First-principles data

cubic AuPt7 [Fm-3m] was studied in PBEsol, where its ν_VRH equals 0.389, its polycrystalline longitudinal sound velocity equals 4.112 km s⁻¹, its polycrystalline shear wave velocity equals 1.752 km s⁻¹ and its Debye temperature from elastic constants equals 237.7 K.
Within LDA, cubic Mo5V3 [Im-3m] is found to have a ν_VRH of 0.329, a polycrystalline longitudinal sound velocity of 6.551 km s⁻¹, a polycrystalline shear wave velocity of 3.305 km s⁻¹ and a Debye temperature from elastic constants of 457.5 K.
NbWV4 [F-43m] was studied in PBEsol, where its ν_VRH equals 0.336, its polycrystalline longitudinal sound velocity equals 6.015 km s⁻¹, its polycrystalline shear wave velocity equals 2.992 km s⁻¹ and its Debye temperature from elastic constants equals 412.1 K.
HfCu3S4 [P-43m] was studied in vdW-DF2, where its ν_VRH equals 0.270, its polycrystalline longitudinal sound velocity equals 3.250 km s⁻¹, its polycrystalline shear wave velocity equals 1.825 km s⁻¹ and its Debye temperature from elastic constants equals 208.6 K.